Computed values

Stillinger-Weber (force field) run on Cd₆S₅Te (space group C2, monoclinic) finished: V/N = 26 Å3/atom
PET-OMAD-S (machine-learned potential) run on Ag₄Ca₅Pd (space group P4/mmm, tetragonal), +1% uniaxial strain along [100], other dimensions held finished: E(ε) − E(0) = 0.485 meV atom⁻¹, uniaxial stress (tension positive) = 0.654 GPa